Calculated properties

Ta(NtBu)(NEt2)3 adsorbed on TiN(111), with a full layer of O in the places of the next N, and H on one O in three, coverage 0.62 per nm², intact by vdW-DF2 (remark: not checked against measurements; an idealized termination; at best metastable, as a reacted form is lower in r2SCAN+rVV10) → adsorbate binding energy Eb (more negative = stronger binding) -1.17 eV
N₂O adsorbed on Ru(0001) precovered with 1 ML H in fcc hollows, coverage 0.99 per nm², intact by rev-vdW-DF2 (remark: not checked against measurements) → adsorbate binding energy Eb (more negative = stronger binding) -0.16 eV
SiMe3(OH) adsorbed on Si(111), with one H on each top Si atom, coverage 0.87 per nm², intact by HSE06-D3//r²SCAN+rVV10 (remark: not checked against measurements) → adsorbate binding energy Eb (more negative = stronger binding) -0.37 eV
atomic F adsorbed on dried amorphous SiO2, with strained, exposed Si and 1.4 free OH per nm², coverage 0.69 per nm² by ωB97M-V//r²SCAN+rVV10 (remark: the same calculation in r2SCAN+rVV10 missed its lab check; one small patch, and a learned potential made the glass; the surface is metastable, as it has a lower form) → adsorbate binding energy Eb (more negative = stronger binding) -2.58 eV, adsorption energy using one-half the total energy of free F₂ as the zero -1.77 eV
AlMe3 adsorbed on hydroxylated α-Al2O3(1-102), with 4.1 terminal OH and 4.1 bridging OH per nm², coverage 0.82 per nm², intact by rev-vdW-DF2//r²SCAN+rVV10 (remark: not checked against measurements; counts from the monomer, though the vapour can be largely dimers; at best metastable, as a reacted form is lower in r2SCAN+rVV10) → adsorbate binding energy Eb (more negative = stronger binding) -1.54 eV
SiMe3(NHSiMe3) adsorbed on bare Ge(100), with buckled dimers (p(2×2)), coverage 0.78 per nm², intact by ωB97M-V//r²SCAN+rVV10 (remark: the same calculation in r2SCAN+rVV10 missed its lab check) → adsorbate binding energy Eb (more negative = stronger binding) -1.02 eV
WCl₆ on the bare (101) surface of anatase TiO₂, coverage 0.86 per nm², intact by RPBE-D3//r²SCAN+rVV10 (remark: not checked against measurements; at best metastable, as a reacted form is lower in r2SCAN+rVV10) → adsorbate binding energy Eb (more negative = stronger binding) -0.65 eV
AlEt3 adsorbed on bare W(110), coverage 0.88 per nm², intact by vdW-DF2 (remark: the same calculation in r2SCAN+rVV10 missed its lab check; counts from the monomer, though the vapour can be largely dimers; at best metastable, as a reacted form is lower in r2SCAN+rVV10) → adsorbate binding energy Eb (more negative = stronger binding) -1.08 eV